DFT results

Task: estimate the PBEsol result for CdInPSe (R3m, no. 160).
Answer: hole mass (harmonic mean over directions) 0.112 m_e, shear modulus (Hill average) 23.21 GPa, Young's modulus (Hill average) 61.54 GPa, elastic constant C11 95.08 GPa and elastic constant C12 41.97 GPa

Task: estimate the r²SCAN+D4 result for Au2GaAlO4 (P-6m2).
Answer: hole mass (harmonic mean over directions) 0.570 m_e